Task: estimate the r2SCAN result for a Zn atom (neighbours O at 1.95, 1.97 and 2.06 Å; nearest metal Zn at 2.70 Å; 1.8 Å from the defect) at an O vacancy (charge +1; the missing O was bonded to 1 Ga and 2 Zn; nearest metals Zn at 1.5 Å, Zn at 1.8 Å, Ga at 2.9 Å, Zn at 3.0 Å and Zn at 3.5 Å) in Ga-Zn-O in the amorphous phase (Ga:Zn at. ratio 1:5) (remark: not checked against measurements; a learned potential made the glass; it may ionize in a larger cell; the isotropic part lacks core polarization; this form is never the stable one in HSE06).
Answer: ⁶⁷Zn isotropic hf coupling 159 MHz, ⁶⁷Zn hyperfine coupling Axx (smallest-magnitude principal value) 149 MHz, ⁶⁷Zn hyperfine tensor eigenvalue of second-largest magnitude 160 MHz and principal ⁶⁷Zn hyperfine coupling constant of largest magnitude 167 MHz

Q: What does HISS give for an iridium-on-hafnium substitution in monoclinic HfO2 [P2_1/c] (total magnetic moment 0 μB for q = +1 and 1 μB for q = 0) (remark: the spin is unsure; a lower electronic state was found; the host also self-traps holes; such values missed their lab check)?
A: The vertical emission energy for recombination of a valence band hole with the defect in charge state 0 is 0.42 eV and the vertical optical ionization energy, hole to the valence band, initial charge state +1 is 3.57 eV.

Q: What does r2SCAN give for Rh substituting for Re at the I2 intrinsic stacking fault on (0001) in Re [P6_3/mmc] (remark: not checked against measurements)?
A: The ΔE_seg (site adjacent to the fault plane, nearest position, negative = segregation favored) is 0.216 eV and the E_seg at the most stable site near the fault, negative for binding is -0.012 eV.

Task: estimate the optB88-vdW//rev-vdW-DF2 result for the reaction SiCl2(CH3)2* → SiCl(CH3)2* + Cl* on Ir(111) (remark: the same calculation in rev-vdW-DF2 missed its lab check).
Answer: Ea from the adsorbed reactant 0.55 eV and transition-state energy referenced to the vapor-phase reactant -0.11 eV

Task: estimate the ωB97M-V//ωB97X-D3(BJ) result for the gas-phase dissociative ionization e⁻ + tBuCHO → (CH3)3CCO + H⁺ + 2 e⁻ (parent molecule: 2,2-dimethylpropanal).
Answer: reaction threshold energy from thermochemistry at 0 K 17.21 eV

Task: estimate the DD-PBE0 on HSE06 geometries result for an oxygen-on-carbon substitution in beta-CSi (3C polytype, charge +1, spin 1/2, about Td symmetry, nucleus: C with 4 Si at 1.88 to 1.89 Å, 4.66 Å from the atom with the most spin, mean of 12 alike) (remark: the cell is far too small for this state).
Answer: isotropic HFCC for ¹³C 19.0 MHz, axial component b of the carbon-13 hyperfine tensor (A∥ = a + 2b) 0.03 MHz and atomic spin population (Voronoi partitioning) 0.004 electrons

Q: What does HISS give for N occupying the oxygen site in a-Ga2O3 (at an O site with original Ga–O bond lengths of 1.79, 1.86 and 1.98 Å) (remark: a learned potential made the glass; not checked against measurements, and a related check on crystals missed; one site in one model)?
A: The reaction energy ΔE for V_O (charge 0) + ½N2 → filled site (charge -1) with EF at the conduction band minimum (negative if favourable) is -1.07 eV and the reaction energy ΔE for V_O (charge +2) + ½N2 → filled site (charge -1) with EF at the conduction band minimum (negative if favourable) is -4.36 eV.

Q: What does r²SCAN+rVV10 give for tetragonal (P42/nmc) Hf0.5Zr0.5O2 doped with 12.5 at.% Sn (cation basis) (no applied stress, one SQS realization with cell contents Hf14Zr14Sn4O64)?
A: The effective coordination number of oxygen is 3.1 and the average length of bonds to O is 2.125 angstrom.

Q: What does r²SCAN-D4//ωB97X-D3(BJ) give for the gas-phase dissociative ionization e⁻ + HfCp2H → HfCp2 + H⁺ + 2 e⁻ (remark: not checked against measurements; a ground state's spin is unsure)?
A: The reaction threshold energy from thermochemistry at 0 K is 16.88 eV.

Q: What does RPBE//rev-vdW-DF2 give for TaCl adsorbate on TaSi2(10-12), Si-terminated (remark: the same calculation in rev-vdW-DF2 missed its lab check)?
A: The E_f [reference phases: Ta(s), HCl(g), H2(g)] is -1.63 eV.

Task: estimate the PBEsol result for polar orthorhombic (Pca21) Hf0.5Zr0.5O2 ((011) film at +3% biaxial strain, one quasi-random Hf16Zr16O64 cell, single domain, axis 1 the long one and 3 along the polarization as counted from fluorite) (remark: not checked against measurements).
Answer: effective piezoelectric coefficient d33,f of a clamped film along the film normal -3.77 pm/V

Q: What does HSE06 on r²SCAN geometries give for cerium-doped R3m InGaZnO4 with a dopant concentration of 1.4×10²¹ cm⁻³ (11.1% of the gallium sites) (Ga and Zn ordered into separate layers, periodic impurities in the neutral charge state, lattice vectors from r2SCAN before doping, SOC off) (remark: not checked against measurements; the conduction band edge is ill-defined)?
A: The lowest majority-spin CBM sublevel shift (doped minus undoped) is -0.286 eV, the fraction of the majority-spin conduction-band-edge spectral weight in the lowest of its split levels is 38 %, the energy change from undoped to doped crystal for the second-lowest majority-spin sublevel of the conduction band minimum is 0.419 eV and the spectral weight of the second-lowest level into which the conduction band edge splits (majority spin) is 53 %.

Task: estimate the HSE06-D3//r²SCAN+rVV10 result for MeSH adsorbed on bare anatase TiO2(101) (associative (non-dissociative) adsorption at 0.86 nm⁻²) (remark: not checked against measurements).
Answer: adsorption energy E_ads (negative = exothermic) -1.03 eV

Task: estimate the rev-vdW-DF2 result for C5H5 adsorbed on W(110) (A = 1.78 nm²) (remark: not checked against measurements).
Answer: mean formation energy per adsorbate at 0.6 per nm², against CH4(g) and H2(g) 3.50 eV, mean formation energy per adsorbate at 1.1 per nm², against CH4(g) and H2(g) 3.53 eV, mean formation energy per adsorbate at 1.7 per nm², against CH4(g) and H2(g) 3.56 eV, mean formation energy per adsorbate at 2.2 per nm², against CH4(g) and H2(g) 3.57 eV, mean formation energy per adsorbate at 2.8 per nm², against CH4(g) and H2(g) 3.60 eV and mean formation energy per adsorbate at 3.4 per nm², against CH4(g) and H2(g) 3.75 eV

Task: estimate the r2SCAN result for a Ga atom (bonded to 5 O; 3.24 Å from the defect) at interstitial H (charge -1; as a hydroxyl; nearest metals Ga at 2.4 Å, Zn at 2.4 Å, Zn at 2.7 Å, Zn at 3.1 Å and Zn at 3.2 Å) in Ga-Zn-O in the amorphous phase (Ga:Zn at. ratio 1:1) (remark: not checked against measurements; a learned potential made the glass; metals trap two of the electrons, and in HSE06 such forms are almost never as stable as charge +1; includes a lasting rearrangement of the glass; without the cell's charged background, about 0.2 eV higher per unit of positive charge; with the core hole its sign may differ).
Answer: initial-state contribution to the Ga 1s binding energy shift from the average over Ga atoms in the defect-free film -0.07 eV and defect-induced initial-state shift in the Ga 1s binding energy of the same atom -0.21 eV

Q: What does HSE06 on r²SCAN geometries give for an O atom (bonded to 1 In, 2 Ga and 1 Zn; 2.87 Å from the defect) at an O vacancy (charge 0; the missing O was bonded to 1 Ga and 3 Zn; nearest metals Ga at 1.5 Å, Zn at 1.5 Å, Zn at 2.6 Å, Zn at 2.7 Å and Ga at 3.6 Å) in amorphous InGaZnO4 (remark: such values missed their lab check; a learned potential made the glass)?
A: The oxygen-17 quadrupolar coupling C_Q is 3.70 MHz.